Calculated properties

r²SCAN run on regular Zn-O bond near the a-SiO2/a-InGaZnO4 interface, 0.6 Å into the amorphous SiO2 from interface 1, total charge 0, reaction: among the atoms of Zn-O + NH3, a step that breaks In-O, In-O, Zn-O, Zn-O, Zn-O, Si-N and N-H and forms In-O, Zn-N, Zn-O, Zn-N and O-H (remark: one path at one site in one model; a more direct path may be much lower; may include a change elsewhere in the stack; not checked against measurements) finished: forward barrier = 4.10 eV, reverse barrier = 1.75 eV